| Compound | Space group | Case | Functional | Remark | net spin magnetization summed over all Cu sites [electrons] | net spin magnetization summed over all Hf sites [electrons] | net spin magnetization summed over all O sites [electrons] | net spin magnetization summed over all Zr sites [electrons] |
|---|---|---|---|---|---|---|---|---|
| monoclinic HfZrO$_{4}$ (HZO) | Pc | Cu at the Hf position, polar orthorhombic, layer-by-layer Hf/Zr ordering on (001), defect charge +2, total spin 3/2, defect point group ≈ C1 | r2SCAN on HSE06 geometries | a lower, rearranged state exists | 0.01 | -0.04 | 3.08 | -0.05 |